Task: estimate the PBEsol on HSE06 geometries result for a nearest-neighbor N$_{\mathrm{C}}$–V$_{\mathrm{Si}}$ pair in 4H-SiC (4H polytype, charge -1, spin 1, on the hexagonal site of C and the quasi-cubic site of Si, about Cs symmetry) (remark: such values missed their lab check; not corrected for spin contamination).
Answer: spin-spin dipolar zero-field splitting parameter D 1700 MHz and magnitude of the zero-field splitting parameter E (spin-spin contribution only) 161 MHz